Computed values

According to SCAN, WNb (space group R-3m) (remark: doubtful: it includes the strain energy of another functional's geometry) has an E − E(Cmme) of 489.6 meV atom⁻¹.